Q: What does r2SCAN+D3(BJ)-ATM give for Ba2LaTaO6 (R-3)?
A: The V/N is 16 Å³ per atom.